First-principles data

[r2SCAN ΔSCF on r2SCAN+rVV10 geometries] bare, unpassivated (110) RuAl, O atom (bonded to C, and to Ru of the surface; one of 2 alike) of intact adsorbed CO2, 1.00 nm⁻² coverage (remark: not checked against measurements): O 1s core-electron binding energy shift (ΔCEBE) relative to O bound to C in an isolated CO2 molecule once the adsorbate-free substrate's work function is added = -5.98 eV, initial-state contribution to the O 1s core-level shift relative to O bonded to C in gas-phase CO2, with the work function of the adsorbate-free surface added = -1.10 eV, electronic relaxation part of the work-function-corrected oxygen 1s XPS shift vs. O attached to C in CO2 vapour (Φ of the adsorbate-free surface added) = -4.88 eV
[r²SCAN] Mg_Ta in a-Ta2N, sample mean, one value per site (remark: not checked against measurements; a learned potential made the glass; only 2 sites gave a value; sites were chosen for an easy hop of the host's atom): vacancy exchange barrier with a neighboring Ta vacancy = 0.49 eV, ΔEa vs Ta self-diffusion, vacancy hop (barrier difference − binding) = -0.53 eV
[ωB97M-V/SMD//B3LYP-D4] aqueous cleavage of the Si-O bond of SiF-O at a corner of the cage Si4O6, whose other corners bear H (a cluster model of SiO2) by H3PO4, 3 extra explicit H2O, [etchant] = 1 M, associative pathway (remark: this method missed its lab check): ΔE‡_elec(gas) contribution to ΔG‡ (25 °C) = -68.4 kJ mol⁻¹, implicit solvation term in ΔG‡ (25 °C) = 42.4 kJ mol⁻¹, ΔZPE term of the free-energy barrier ΔG‡ at 25 °C = 3.6 kJ mol⁻¹, thermal enthalpy component of the free energy barrier at 25 °C = -2.0 kJ mol⁻¹, −TΔS contribution to ΔG‡ at 25 °C = 60.7 kJ mol⁻¹
[ωB97M-V//ωB97X-D3(BJ)] gas-phase dissociative electron attachment e⁻ + BH2(OSiMe3) → BH2⁻ + OSiMe3 (remark: not checked against measurements; a ground state's spin is unsure): minimum energy thermochemically required for the reaction at 0 K = 6.31 eV
[r2SCAN+rVV10 on rescaled rev-vdW-DF2 geometries] Ag in place of one W atom in the top plane of the W(100) surface (remark: the same calculation in rev-vdW-DF2 missed its lab check on pure metals): E_f(Ag_W) with respect to solid Ag and W = -0.27 eV, segregation energy E_seg with respect to the same type of site at a depth of 4.6 Å (negative if this site is favoured) = -3.03 eV
[CCSD(T)//ωB97X-D3(BJ)] electron-induced dipolar dissociation (DD) of an isolated SBr molecule into S⁺ and Br⁻ (remark: not checked against measurements): minimum energy thermochemically required for the reaction at 0 K = 9.38 eV
[LAK on r2SCAN geometries] Ga2O3 with an amorphous structure, O atom (bonded to 2 Ga at 1.78 Å), pristine, quenched model 2 (remark: such values missed their lab check; a learned potential made the glass): oxygen-17 quadrupolar coupling C_Q = 4.54 MHz
[r²SCAN] interstitial H in amorphous InGaZnO4, mean over O sites bonded to 2 In + 1 Ga (remark: a learned potential made the glass; not checked against measurements): ΔE vs the average O site for the +1 charge state = -0.16 eV
[ωB97M-V//r2SCAN+rVV10] CH4 adsorbed on bare MgO(100), coverage 0.71 per nm², intact: binding energy to the surface (negative if bound) = -0.18 eV
[PBE0-D3(BJ) on r2SCAN+rVV10 geometries] ordinary-density a-SiO2 constructed with a bond-switching algorithm, one CO molecule, at the migration bottleneck of one glass model, inside a ring with 8 Si and 8 O members, centred 2.01 Å from the nearest atom before gas insertion, tightest contact 2.48 Å from guest C to host O (remark: not checked against measurements; the glass is a bond-switching model): permeation energy barrier ΔE_perm (top of the easiest pathway through the glass, with the free gas as zero) = 0.96 eV, migration barrier from the lowest-energy site to the highest saddle point on the most favorable path through the glass = 1.28 eV
[ωB97M-V/C-PCM//B3LYP-D4] forward reaction of the aqueous equilibrium Si(NH2)3(N(SiH3)2) + H2O ⇌ Si(OH)(NH2)3 + SiH3(NHSiH3), in pure water, 1 M undissociated molecules, continuum solvation only (remark: checked against only a few measurements): Gibbs free energy of reaction at 25 °C = -43.4 kJ mol⁻¹
[r2SCAN+rVV10] bare Mo(110), reaction AlMe* → Al* + Me* (further dissociation; following AlMe3 → AlMe2* + Me* and then AlMe2* → AlMe* + Me*; the grafted Al is bonded to four Mo of the surface), 1.12 nm² cell (remark: not checked against measurements): ΔEr to the product at the lowest-energy site found = -0.11 eV
[r²SCAN] an O vacancy with added NH near the interface of amorphous SiO2 on amorphous InGaZnO4 (model 2), 0.5 Å into the amorphous InGaZnO4 from interface 2 (remark: one site in one model; the passivant doesn't stay bonded at the defect; not checked against measurements): Eb (positive if bound) relative to an isolated NH radical at fixed charge +1 = 5.00 eV
[LAK] substitutional fluorine on the oxygen site in an orthorhombic Hf0.5Zr0.5O2 capacitor with TiN(111) top and bottom electrodes, at interface 2, 1.4 Å away from the last atomic plane of the electrode, bonded to 2×Hf and 3×Ti, 6.3×10¹³ cm⁻² (remark: one site in one model; the defect moves or rebonds away from this site; the oxide holds a little charge at the Fermi level; only its sign was checked against measurements): change in electron barrier height, ΔΦB,n (positive = higher EWF) = -0.01 eV
[r2SCAN+rVV10] one Re atom on a free-standing pristine PtSe2 monolayer with the octahedral 1T structure, in its adsorbed configuration (remark: this method missed its lab check): normal distance to the central plane of the 2D layer = 0.93 angstrom
[transition-state theory on HSE06-D3(BJ)//r2SCAN+rVV10] Cl-terminated Si(100)-(2×1) (one Cl per dimer atom), etch step (*Si)2(*SiCl)SnCl + Cl2(g) → (*Si)(*SiCl)SnCl2 + *SiCl (Cl2 breaking the Sn-Si back bond; Sn in place of the reacting Si atom), supercell cross-section 1.18 nm² (remark: r2SCAN+rVV10 missed its lab check on barriers; a higher saddle may lie on the way; a lower path may exist): log10 reaction rate (s⁻¹ per free site, from gas, 1 Torr, 25 °C) = -7.2, log10 reaction rate (s⁻¹ per free site, from gas, 1 Torr, 250 °C) = -3.2, log10 reaction rate (s⁻¹ per free site, from gas, 1 Torr, 600 °C) = -1.0, log₁₀ of the surface reaction rate constant k (s⁻¹) from the adsorbed state at 25 °C = -0.6, log₁₀ of the surface reaction rate constant k (s⁻¹) from the adsorbed state at 250 °C = 4.6